Simulation summary

Task: estimate the rev-vdW-DF2 result for the reaction Ni(CH2CHCH2)(Cp)* → Ni(cyclo[CCHCHCHCH])(CH2CHCH2)* + H* on Si-terminated NiSi2(111) precovered with 5.2 H per nm² (1.15 nm² cell) (remark: DFT didn't follow the whole path).
Answer: breaking C-H bond distance at the TS 1.54 Å, ν‡ (magnitude of the imaginary frequency, fixed slab) 1128 cm-1, Q$_{ads}$^TS (Bader, net) -1.28 e and zero-point energy correction to the forward activation energy -0.23 eV

Q: What does HSE06 on r²SCAN geometries give for an O atom (neighbours In at 2.07 Å (which has 4 O), In at 2.11 Å (5 O), In at 2.14 Å (5 O); 2.1 Å from the defect) at an O vacancy (charge +2; the missing O was bonded to 4 In; nearest metals In at 2.2 Å, In at 2.6 Å, In at 2.7 Å, In at 2.8 Å and In at 3.6 Å) in amorphous In$_2$O$_3$ (a-In$_2$O$_3$) (remark: such values missed their lab check; a learned potential made the glass; includes a lasting rearrangement of the glass)?
A: The C_Q(¹⁷O) is 6.32 MHz and the quadrupole asymmetry parameter η is 0.09.

Q: What does ωB97X-D3(BJ) give for the transition state of the gas-phase reaction HfCl4 + Si(OH)3(Si(OH)3) → Hf(Si(OH)3)Cl3 + SiCl(OH)3 (singlet path; second reactant: a molecular model of an oxygen vacancy, which is an Si-Si bond; surface modeled: silica) (remark: another of the model's groups binds in the highest saddle, which may lie too low)?
A: The r_Si–Cl (forming bond) is 2.04 Å and the BO_Mayer(Si–Cl) of the forming bond is 1.17.

Q: What does r2SCAN give for a pair made of substitutional C on the Si site and substitutional Ti on the Si site in β-silicon nitride (most stable geometry for each charge state) (remark: the supercell may bias an open shell's anisotropy; not checked against measurements)?
A: The dΔE_f/dε for (001) in-plane biaxial strain (positive in tension), q = +1, ε$_F$ = 0 at the VBM is -153 meV/%, the strain derivative of the defect formation energy for uniaxial stress along [100] (tensile strain positive), charge state +1, E$_F$ at the VBM, minimum over defect orientations is -149 meV/% and the formation energy change per unit tensile strain under [100] uniaxial stress, highest value over orientations, q = +1, E$_F$ at the valence band maximum is 85 meV/%.

Q: What does DD-PBE0 on HSE06 geometries give for a pair made of substitutional N on the O site and substitutional Nb on the Hf site in baddeleyite-type hafnium oxide (charge +1, spin 1/2, on the O site with 3 Hf at a mean 2.08 Å, about C1 symmetry, nucleus: Hf with 6 O at 2.04 to 2.24 Å and 1 N at 2.17 Å, 2.17 Å from the atom with the most spin) (remark: this charge is never the stable one)?
A: The net spin within the atom's Voronoi cell is 0.002 electrons.

Q: What does r²SCAN+rVV10//rev-vdW-DF2 give for the reaction Al(C$_2$H$_5$)$_3$* → Al(C$_2$H$_5$)$_2$* + C$_2$H$_5$* on Al/Rh-terminated RhAl(110) precovered with 5.9 Cl per nm² (1.01 nm² surface supercell) (remark: the same calculation in rev-vdW-DF2 missed its lab check on clean surfaces' barriers; the saddle has no imaginary mode on a rigid slab; the layer rearranges into a higher form than its reference, and a lower one may exist; any barrier to entering the layer is left out)?
A: The E$_{TS}$ relative to the gas-phase reactant is -0.76 eV.

Q: What does ωB97M-V//r²SCAN+rVV10 give for Si$_2$H$_6$ on GaN(0001) with 75% of top Ga sites capped by OH and 25% by H$_2$O (molecular adsorbate, areal density 0.95 nm⁻²) (remark: not checked against measurements; the slab has an unscreened polarization field; the surface is metastable, as it has a lower form)?
A: The adsorption energy (negative if bound) is -0.35 eV.

Q: What does r²SCAN+rVV10 give for an O-vacancy defect close to the Al$_2$O$_3$-on-GaAs(001) interface (GaAs termination: As) (1.8 Å into the amorphous Al2O3 from interface 1, the upper As-terminated (001) face of GaAs against Al2O3, total charge 0, reaction: the O vacancy + H2 → 2 H on its cations) (remark: one path at one site in one model; not checked against measurements)?
A: The total-energy change from initial to final state is -0.54 eV.